Calculated properties

Calculations on a (001)-oriented B20 NiSi surface (#198) (6.8 Å slab) with vdW-DF-cx yield a density of electronic states g(E) within roughly 0.2 eV on either side of the Fermi level of 0.391 states/eV per atom.
Calculations on a sheet of ZrTaS2Se2 (Pm) (2 layers) with rev-vdW-DF2 (remark: doubtful) yield a density of electronic states g(E) within roughly 0.2 eV on either side of the Fermi level of 0.404 states/eV per atom.
With DFT-PBE, we obtain for a (010)-oriented δ-Ni₂Si surface (3.7 Å slab) a density of electronic states g(E) within roughly 0.2 eV on either side of the Fermi level of 0.973 states/eV per atom.
Calculations on a (001)-oriented Ta₂NbC₃ surface (#71) (9.5 Å slab) with DFT-PBEsol yield a density of electronic states g(E) within roughly 0.2 eV on either side of the Fermi level of 0.400 states/eV per atom.
Calculations on ZrSnTe₄ (#10) with RPBE yield a density of electronic states g(E) within roughly 0.2 eV on either side of the Fermi level of 0.448 states/eV per atom.
With DFT-PBE, we obtain for a (100)-oriented PdNiGeSi surface (#31) (10.3 Å slab) a density of electronic states g(E) within roughly 0.2 eV on either side of the Fermi level of 0.364 states/eV per atom.
Calculations on a thin (110)-oriented layer of Pt₂CdZn (≈8 Å thick, Cd → Li substitution at the outermost Cd sites) with DFT-PBEsol yield a density of electronic states g(E) within roughly 0.2 eV on either side of the Fermi level of 0.414 states/eV per atom.
With DFT (LDA), we obtain for a (110)-oriented CoNiSi₄ surface (#141) (7.6 Å slab) a density of electronic states g(E) within roughly 0.2 eV on either side of the Fermi level of 0.371 states/eV per atom.
Calculations on the (311) surface of CoCu2 (Fm-3m) (6.6 Å film) with DFT-PBEsol yield a density of electronic states g(E) within roughly 0.2 eV on either side of the Fermi level of 0.866 states/eV per atom, a near-EF spin polarization of -61.98 % and a highest spin moment of any atom of 1.717 μB.
With DFT (LDA), we obtain for a (001)-oriented TiN surface (8.4 Å slab) a density of electronic states g(E) within roughly 0.2 eV on either side of the Fermi level of 0.508 states/eV per atom.
Calculations on the (11-20) surface of LiPt (P-6m2) (8.3 Å film) with DFT-PBE (remark: doubtful) yield a density of electronic states g(E) within roughly 0.2 eV on either side of the Fermi level of 0.546 states/eV per atom.
Calculations on the (0001) surface of hcp Cu (P63/mmc) (6.4 Å film) with revPBE yield a density of electronic states g(E) within roughly 0.2 eV on either side of the Fermi level of 0.348 states/eV per atom.
With DFT-PBE, we obtain for a (110)-oriented Ni₂Cu₃Al₅ surface (#123) (4.2 Å slab) a density of electronic states g(E) within roughly 0.2 eV on either side of the Fermi level of 0.383 states/eV per atom.
With DFT-PBEsol, we obtain for a (010)-oriented AuCuSn₈ surface (#21) (17.4 Å slab) (remark: doubtful) a density of electronic states g(E) within roughly 0.2 eV on either side of the Fermi level of 0.497 states/eV per atom.
With DFT-PBEsol, we obtain for ZrTiN₂ (#166) a density of electronic states g(E) within roughly 0.2 eV on either side of the Fermi level of 0.388 states/eV per atom.
With DFT-PBE, we obtain for a (110)-oriented L10 FeNi surface (#123) (7.0 Å slab) a density of electronic states g(E) within roughly 0.2 eV on either side of the Fermi level of 1.058 states/eV per atom, a near-EF spin polarization of -67.47 % and a highest spin moment of any atom of 2.953 μB.
Calculations on a (112̄0)-oriented Al₂Ni surface (#164) (8.3 Å slab) with DFT-PBEsol (remark: doubtful: the k-mesh, or the interpolation on it, may be too coarse) yield a density of electronic states g(E) within roughly 0.2 eV on either side of the Fermi level of 0.513 states/eV per atom.
With DFT-r2SCAN, we obtain for a (112̄0)-oriented AgCoNiAl₃ surface (#156) (8.4 Å slab) a density of electronic states g(E) within roughly 0.2 eV on either side of the Fermi level of 0.575 states/eV per atom.
With DFT-PBEsol, we obtain for a thin (101̄0)-oriented layer of BP (≈8 Å thick, B → Al substitution at the outermost B sites) a density of electronic states g(E) within roughly 0.2 eV on either side of the Fermi level of 0.275 states/eV per atom.
With DFT-r2SCAN, we obtain for a (010)-oriented TaWMo₂ surface (#35) (9.1 Å slab) a density of electronic states g(E) within roughly 0.2 eV on either side of the Fermi level of 0.708 states/eV per atom.
With DFT-PBE, we obtain for a (110)-oriented TiNiCuZn surface (#99) (8.6 Å slab) a density of electronic states g(E) within roughly 0.2 eV on either side of the Fermi level of 0.765 states/eV per atom.
With DFT (LDA), we obtain for LiIr₃ (#44) a density of electronic states g(E) within roughly 0.2 eV on either side of the Fermi level of 0.716 states/eV per atom and a mean Fermi velocity ⟨vF⟩ of 4.347 10⁵ m/s.
With DFT-r2SCAN, we obtain for TaSnS₄ (#10) a density of electronic states g(E) within roughly 0.2 eV on either side of the Fermi level of 0.411 states/eV per atom.
Calculations on a (100)-oriented Ti₂SiGe surface (#12) (6.6 Å slab) with DFT-PBE yield a density of electronic states g(E) within roughly 0.2 eV on either side of the Fermi level of 0.682 states/eV per atom.
Calculations on the (100) surface of LaAuAl3 (I4mm) (6.5 Å film) with DFT-PBE yield a density of electronic states g(E) within roughly 0.2 eV on either side of the Fermi level of 0.599 states/eV per atom.
With DFT-r2SCAN, we obtain for the (010) surface of PtPdSi2 (Pmc21) (12.0 Å film) a density of electronic states g(E) within roughly 0.2 eV on either side of the Fermi level of 0.460 states/eV per atom.
Calculations on a (100)-oriented ThGe₂ surface (#65) (4.0 Å slab) with DFT-PBEsol yield a density of electronic states g(E) within roughly 0.2 eV on either side of the Fermi level of 1.043 states/eV per atom.
Calculations on orthorhombic WP with DFT-r2SCAN yield a density of electronic states g(E) within roughly 0.2 eV on either side of the Fermi level of 0.362 states/eV per atom.
With DFT-PBE, we obtain for a thin (101̄0)-oriented layer of TaMo₃N₄ (≈7 Å thick, N → As substitution at the outermost N sites) a density of electronic states g(E) within roughly 0.2 eV on either side of the Fermi level of 0.629 states/eV per atom.
With WC, we obtain for a (111)-oriented RhAl₃ surface (#221) (6.7 Å slab) a density of electronic states g(E) within roughly 0.2 eV on either side of the Fermi level of 0.419 states/eV per atom.
With SCAN, we obtain for the (110) surface of L10 TiGa (P4/mmm) (9.8 Å film) a density of electronic states g(E) within roughly 0.2 eV on either side of the Fermi level of 0.715 states/eV per atom.
With DFT-PBE, we obtain for HfTi₃ (#44) a density of electronic states g(E) within roughly 0.2 eV on either side of the Fermi level of 1.033 states/eV per atom and a mean Fermi velocity ⟨vF⟩ of 2.695 10⁵ m/s.